{"formula": "gas-phase dissociation InF3(NHMe2) → InF3 + HNMe2", "xc": "CCSD(T)//ωB97X-D3(BJ)", "remark": "not checked against measurements", "BDE(0 K) [eV]": 1.72}
{"formula": "Ti_3 cluster on the clean AlN(10-10) surface", "case": "best structure from the search, no reaction with the substrate", "xc": "r2SCAN+rVV10", "remark": "this method missed its lab check; the intact adatom is only metastable; its magnetic state differs between methods; the flat form isn't level", "Eb = [n E_adatom/slab − E_cluster/slab − (n − 1) E_slab]/n [eV]": 0.29}
{"formula": "amorphous In-Ga oxide (In:Ga = 1:5)", "case": "Ga atom (bonded to 4 O at 1.80 to 1.88 Å) (the lower in coupling of 2 such), defect-free, quenched sample 3", "xc": "HSE06 on r2SCAN geometries", "remark": "such values missed their lab check; a learned potential made the glass", "⁷¹Ga quadrupole coupling constant (C_Q) [MHz]": -13.8}
{"formula": "amorphous In-Zn oxide (In:Zn = 1:2)", "case": "O atom (bonded to 3 In; 2.99 Å from the defect) at interstitial H (charge -1; as a hydroxyl; nearest metals In at 2.4 Å, Zn at 2.5 Å, Zn at 2.5 Å, In at 2.6 Å and Zn at 3.4 Å)", "xc": "r2SCAN meta-GGA", "remark": "not checked against measurements; a learned potential made the glass; it may ionize in a larger cell; metals trap two of the electrons, and in HSE06 such forms are almost never as stable as charge +1; without the cell's charged background, about 0.2 eV higher per unit of positive charge; with the core hole its sign may differ", "initial-state O 1s binding energy relative to the average for oxygen in the defect-free film [eV]": -0.43, "initial-state contribution to the O 1s binding energy shift, referenced to the same atom with no defect present [eV]": 0.11}
{"formula": "hydroxylated β-Ga2O3(010), with 5.8 terminal OH and 5.8 bridging OH per nm²", "case": "reaction O-H* + WF6 → O-WF5* + HF (first ligand exchange), 1.37 nm² cell", "xc": "ωB97M-V//r2SCAN+rVV10", "remark": "not checked against measurements; a more strongly bound state lies off this path", "adsorption energy before reaction, E(adsorbed) − E(separated) [eV]": -1.09}
{"formula": "(101) facet of SiO2 (α-cristobalite) terminated by NH2 at an areal density of 4.9 nm⁻²", "case": "band of the Si-N stretch of NH2 bonded to Si (mixed with the motion of the slab's own bonds; 4 modes per cell) at the reacting site after the step N-H* + HfCl4 → N-HfCl3* + HCl, cell covering 1.6 square nanometres", "xc": "r2SCAN+rVV10", "remark": "not checked against measurements; one of several forms of this termination; the product may have lower forms", "infrared band strength per cell for out-of-plane polarisation [km/mol]": 61}
{"formula": "NiSi (nickel silicide)", "sg": "Pnma", "case": "randomly distributed substitutional Cu on Ni sites, Ni-site fraction 24%, overall site fraction 12.0/100", "xc": "DFT (PBEsol)", "remark": "a cell changed shape, which a film might not allow", "calculated density [g cm⁻³]": 6.03, "volume dilatation referred to a perfect lattice of as many sites (uncertain by no less than 0.5 percentage points) [%]": 2.3}
{"formula": "clean Al(111)", "case": "ordered monolayer of the thiol C12H23F3S (R-SH → RS* + ½ H2, R = 12,12,12-trifluorododecyl), grafting density 4.15 molecules/nm², 2 per simulation cell", "xc": "BEEF-vdW on rev-vdW-DF2 geometries", "remark": "not checked against measurements", "substrate work function before coating [eV]": 4.27}
{"formula": "gaseous Ru(allyl)(CO)2", "case": "name: (allyl)dicarbonylruthenium", "xc": "G0W0@ωB97X-D3(BJ)//ωB97X-D3(BJ)", "remark": "not checked against measurements", "ionization energy of occupied level 7, counted from the highest, degenerate levels grouped [eV]": 11.6, "ionization energy of occupied level 8, counted from the highest, degenerate levels grouped [eV]": 13.5, "ionization energy of occupied level 9, counted from the highest, degenerate levels grouped [eV]": 14.9, "ionization energy of occupied level 10, counted from the highest, degenerate levels grouped [eV]": 15.3, "ionization energy of occupied level 11, counted from the highest, degenerate levels grouped [eV]": 15.6, "ionization energy of occupied level 12, counted from the highest, degenerate levels grouped [eV]": 16.6}
{"formula": "amorphous In2O3", "case": "O atom (bonded to 4 In; 3.10 Å from the defect) at an O vacancy (charge +2; the missing O was bonded to 3 In; nearest metals In at 2.2 Å, In at 2.3 Å, In at 2.4 Å, In at 3.1 Å and In at 3.2 Å)", "xc": "r2SCAN meta-GGA", "remark": "such values missed their lab check; a learned potential made the glass", "¹⁷O QCC (C_Q) [MHz]": -2.55, "electric field gradient asymmetry parameter": 0.12}
{"formula": "iridium thermal ALD on the Ir(100) surface by alternating Ir(acac)(CO)2 and SiH4 pulses", "case": "doses: 10 Pa for 2 s then 100 Pa for 10 s, with 5 s purges, acac: acetylacetonate", "xc": "a mean-field microkinetic model on rev-vdW-DF2 (worse than guessing on published processes)", "remark": "this model missed its lab check; the model has no sink for the precursor's carbon, so any that stays limits growth; no growth of Ir, with solid Si favoured; that may be false, as this functional puts deposition too far uphill", "net GPC (Ir, 100 °C) [atoms/nm²]": 0.00, "net GPC (Ir, 200 °C) [atoms/nm²]": 0.00, "net GPC (Ir, 300 °C) [atoms/nm²]": 0.00, "net GPC (Ir, 400 °C) [atoms/nm²]": 0.00}
{"formula": "ZB GaAs", "case": "sulfur–hydrogen complex (S_{As}–H_{i}), charge +1, spin 1/2, about C3v symmetry, nucleus: H with 1 S at 1.60 Å and 1 Ga at 1.76 Å, part of the defect, 1.6 Å from the atom with the most spin", "xc": "HSE06 hybrid DFT", "remark": "this charge is never the stable one", "A_iso(¹H) [MHz]": 187, "¹H dipolar hyperfine coupling T (A∥ = a_iso + 2T) [MHz]": 17.6, "local spin population from Voronoi analysis [electrons]": 0.243, "l = 0 projected spin population in the atom's PAW sphere [electrons]": 0.049, "p-projected spin magnetization within the atom's PAW sphere [electrons]": 0.010}
{"formula": "Ta4N5", "sg": "I4/m", "case": "interstitial Na", "xc": "optB86b-vdW on r2SCAN geometries", "remark": "not checked against measurements", "heat of solution of Na from bulk sodium [eV]": 0.40}
{"formula": "F on N's site with added H near the interface of Si3N4 on the polar faces of GaN", "case": "Si3N4/GaN interface 1, gallium-polar (0001) orientation of the GaN, 1.2 Å into the GaN", "xc": "HSE06 hybrid DFT", "remark": "one site in one model; its depth differs with its charge; not checked against measurements", "binding energy of H relative to an interstitial H 4.9 Å into the GaN, EF at the VBM of GaN (positive = bound) [eV]": 0.26, "H binding energy, interstitial reference 4.9 Å into the GaN (positive = bound), EF at the GaN midgap [eV]": 0.26}
{"formula": "the gas-phase oxidative addition Rh(Me-amd)(CO)2 + Si2H6 → Rh(Me-amd)(SiH3)2(CO)2", "case": "Me-amd: N,N'-dimethylacetamidinate", "xc": "transition-state theory with Eckart tunneling on ωB97M-V//ωB97X-D3(BJ)", "remark": "this method missed its lab check on rates; may be far slower at low pressure", "log10 k_HPL at 100 °C (k in cm³/molecule/s)": -21.3, "log10 k_HPL at 200 °C (k in cm³/molecule/s)": -20.0, "log10 k_HPL at 300 °C (k in cm³/molecule/s)": -19.1, "log10 k_HPL at 400 °C (k in cm³/molecule/s)": -18.4}
{"formula": "amorphous In-Ga-Zn oxide (In:Ga:Zn = 3:1:1)", "case": "O atom (bonded to 4 In; 2.76 Å from the defect) at an O vacancy holding one H (charge -1; as H on metal; the missing O was bonded to 4 In; nearest metals In at 2.1 Å, In at 2.1 Å, In at 2.5 Å, In at 2.6 Å and In at 2.8 Å)", "xc": "HSE06 on r2SCAN geometries", "remark": "such values missed their lab check; a learned potential made the glass; it may ionize in a larger cell; metals trap two of the electrons, and in HSE06 such forms are almost never as stable as charge +1", "¹⁷O QCC (C_Q) [MHz]": -3.03}
{"formula": "the reaction Rh(CF3C(O)CC(CF3)O)(CO)2* → Rh(CO)2* + CF3C(O)CC(CF3)O* on Rh(100)", "xc": "optB88-vdW//rev-vdW-DF2", "remark": "the same calculation in rev-vdW-DF2 missed its lab check; only an estimate, as no saddle converged", "ETS − EIS, with the adsorbed reactant as initial state [eV]": 0.55}
{"formula": "clean Co(0001)", "case": "intact adsorbed BuNH2, at a coverage of 1.19/nm²", "xc": "r2SCAN on r2SCAN+rVV10 geometries", "Φ (with adsorbate) [eV]": 3.75}
{"formula": "unsupported monolayer graphene", "case": "one impact of a neutral 25 eV Ar atom, 0° incidence along the surface normal, b = 0.76 Å and b = 0.86 Å for two top-layer C atoms, Ts = 0 K, when the projectile feels the largest force", "xc": "PBEsol on r2SCAN geometries", "remark": "not checked against measurements; one trajectory, not a mean", "potential energy relative to the slab at rest and the projectile at infinity [eV]": 12.55}
{"formula": "bare tetragonal SrTiO3(001), TiO2-ended", "case": "ordered monolayer of the amine C4H11N (R-NH2 → RNH2*, R = butyl), grafting density 3.3 molecules/nm², 1 per simulation cell", "xc": "rev-vdW-DF2", "remark": "this kind of calculation missed its lab check; such tilts were far too large", "tilt angle of the tails relative to the surface normal [degrees]": 68}
{"formula": "Cu_1 on Zn(0001)", "xc": "r2SCAN+rVV10", "remark": "this method missed its lab check on metal adatoms", "adatom adsorption energy E_ads (gas-phase atom as zero, negative if bound) [eV]": -2.235}
{"formula": "Ti2AlC (titanium aluminum carbide)", "sg": "P63/mmc", "case": "vacancy-mediated zirconium diffusion, occupying the Al lattice site, associated with a missing Al atom", "xc": "r2SCAN meta-GGA", "Bader charge of Zr in the lowest-energy configuration [e]": 0.16, "local magnetic moment on Zr in the most stable configuration [μB]": 0.28, "defect relaxation volume in the ground state [Å3]": 4.3, "shortest Zr-Ti distance in the lowest-energy state [angstrom]": 2.90, "shortest Zr-Al distance in the lowest-energy state [angstrom]": 3.05}
{"formula": "MoP (molybdenum phosphide)", "sg": "P-6m2", "case": "vacancy-mediated manganese diffusion, occupying the Mo lattice site, associated with a missing Mo atom", "xc": "RPBE on r2SCAN geometries", "remark": "not checked against measurements", "solute–vacancy binding energy (positive = attractive) [eV]": 0.04}
{"formula": "monoclinic HfO2(010) sandwiched between W(110) electrodes with 5.6 additional O atoms/nm²", "case": "interstitial H (1.3 Å outside the electrode's outer plane; nearest its centre are H at 0.0 Å, W at 1.9 Å and W at 1.9 Å) in a stack", "xc": "PBEsol on r2SCAN geometries", "remark": "atoms' shifts narrowly missed their lab check; one small model of the interface", "defect-induced initial-state O 1s core-level shift for one atom 2.9 Å from the defect center [eV]": 0.03, "defect-induced initial-state W 4f core-level shift for one atom 2.9 Å from the defect center [eV]": 0.02, "defect-induced initial-state W 4f core-level shift for one atom 3.0 Å from the defect center [eV]": -0.01, "defect-induced initial-state O 1s core-level shift for one atom 3.1 Å from the defect center [eV]": -0.01, "defect-induced initial-state O 1s core-level shift for one atom 3.4 Å from the defect center [eV]": 0.13, "defect-induced initial-state Hf 4f core-level shift for one atom 3.4 Å from the defect center [eV]": 0.01}